| formula | case | functional | remark | result |
|---|---|---|---|---|
| a free-standing (110) film of 7 cation layers cut from monoclinic (P21/c) ZrO2 | bare | one-shot HSE06 on r2SCAN+rVV10 orbitals and geometries | this method missed its lab check; the k-mesh can miss a band edge | ionisation energy (from the bulk band edge, face with the higher vacuum level) 6.91 eV; ionisation energy (from the bulk band edge, face with the lower vacuum level) 6.85 eV |
| free-standing HfO2 slab (parent phase: tetragonal P42/nmc, orientation: (101), cation layers: 6) | indexed on a 3.6 × 3.6 × 5.2 Å cell, bare, doped with 1 Ce for Hf per 45 Å² cell, dopants in the middle layers | r2SCAN+rVV10 | not checked against measurements; the k-mesh can miss a band edge | ionisation energy (mean of both faces) 7.14 eV; electron affinity (mean of both faces) 5.18 eV; theoretical band gap (counting any surface states) 1.97 eV |
| free-standing HfO2 slab (parent phase: tetragonal P42/nmc, orientation: (110), cation layers: 3) | indices based on a 3.6 × 3.6 × 5.2 Å unit cell, bare surfaces | HSE06 on r2SCAN+rVV10 geometries | not checked against measurements; the film left that phase as it relaxed, and what it became depends on the search; the k-mesh can miss a band edge | ionisation energy (mean of both faces) 8.32 eV; electron affinity (mean of both faces) 2.59 eV; theoretical band gap (counting any surface states) 5.73 eV |
| a free-standing (101) film of 4 cation layers cut from anatase (I41/amd) TiO2 | 2×1 cell, with 1 H2O taken up on each face per 39 Å² cell | r2SCAN+rVV10 | not checked against measurements; sensitive to the arrangement of H; the k-mesh can miss a band edge | ionisation energy (mean of both faces) 7.13 eV; electron affinity (mean of both faces) 4.46 eV; theoretical band gap (counting any surface states) 2.68 eV |
| antipolar Pbca Hf0.5Zr0.5O2 (211) slab in vacuum (5 cation layers) | Miller indices referred to a 10.0 × 5.2 × 5.1 Å cell, alternating Hf and Zr planes, clean surface | r2SCAN+rVV10 | the same calculation in HSE06 missed its lab check; the k-mesh can miss a band edge | ionisation energy (from the bulk band edge, face with the higher vacuum level) 7.52 eV; ionisation energy (from the bulk band edge, face with the lower vacuum level) 7.47 eV |
| a free-standing (-201) film of 6 cation layers cut from β (C2/m) Ga2O3 | indexed on a 12.2 × 3.0 × 5.8 Å cell, 2×1 cell, with 6 H2O taken up on each face per 45 Å² cell | one-shot HSE06 on r2SCAN+rVV10 orbitals and geometries | not checked against measurements; some molecules are loosely bound and turn easily; sensitive to the arrangement of H; the k-mesh can miss a band edge | ionisation energy (mean of both faces) 7.94 eV; electron affinity (mean of both faces) 3.42 eV; theoretical band gap (counting any surface states) 4.53 eV |